First-principles data

| Compound | Space group | Case | Theory | Result |
|---|---|---|---|---|
| AlSbO4 | I41md | (100) surface, ending in O over AlSbO2, from the bulk band edges | r2SCAN | EA 5.84 eV |
| Ba4Ge3S9Cl2 | P63 | (10-10) surface, ending in S (out of BaS) over half a plane of Cl, Ba (out of BaS) and S | r2SCAN+rVV10 | S surface-atom displacement along the outward normal, referenced to the slab center -0.02 Å |
| (20-1) monoclinic Al$_4$O$_8$Ti surface | C2/m | terminated by O over Al, from the bulk band edges | r2SCAN | IP 9.22 eV |
| (100) cubic Al$_{10}$Mn surface | Fd-3m | terminated by half a layer of Al over 2 Al | r2SCAN | mean surface excess energy per unit area 1.06 J m-2; half the trace of the mean surface stress tensor (tensile positive) 2.0 N/m |